First-principles data

With r²SCANh, we obtain for tetragonal BeZnO$_{2}$ [I-42d] (remark: without LO-TO splitting) an ω$_{max}$(Γ) of 729 cm-1.